DFT results

Within SCAN+rVV10, Sr_{Ba} (10-fold site) in Ba₃VO₅ (space group I4/mcm) (1 in 12) is found to have a net spin magnetisation per cell of 4 Bohr magnetons and a max. atomic spin moment m_s of 0.883 Bohr magnetons.
Neutral Mg_{Ga} in ordered Mg₀.₅Zn₀.₅GaAlO₄ (space group Imm2) (28-atom cell) was studied in DFT-PBEsol, where its net spin magnetisation per cell equals 0.997 Bohr magnetons and its max. atomic spin moment m_s equals 0.124 Bohr magnetons.
Cu_{Mg} (site 2 of 2) in ordered Mg₀.₄Cd₀.₄Hg₀.₂S (space group P1) (1 in 6) was studied in DFT-r2SCAN, where its net spin magnetisation per cell equals 1 Bohr magnetons and its max. atomic spin moment m_s equals 0.414 Bohr magnetons.
Within DFT-PBEsol, Ir_{Ge} in β-Ge₃N₄ (space group P6₃/m) (1 in 18) is found to have a net spin magnetisation per cell of 1 Bohr magnetons and a max. atomic spin moment m_s of 0.329 Bohr magnetons.
F_{O} in CmO₂ (space group Fm3̄m) (1 in 16) was studied in DFT-PBEsol, where its net spin magnetisation per cell equals 49 Bohr magnetons and its max. atomic spin moment m_s equals 5.783 Bohr magnetons.
Within DFT (LDA), a neutral Na vacancy in K2NaInBr4 (space group P2/m) (32-atom cell) is found to have a net spin magnetisation per cell of 0.926 Bohr magnetons and a max. atomic spin moment m_s of 0.083 Bohr magnetons.
C_{N} (next to 3 Ga and 3 Y) in Y₂Sc₂GaN₅ (space group R3m) (1 in 15) was studied in DFT (LDA), where its net spin magnetisation per cell equals 0.958 Bohr magnetons and its max. atomic spin moment m_s equals 0.449 Bohr magnetons.
P_{S} in LiAuS₂ (space group C2/m) (12.5% P) was studied in HSE12 (remark: doubtful), where its net spin magnetisation per cell equals 0.003 Bohr magnetons and its max. atomic spin moment m_s equals 0.016 Bohr magnetons.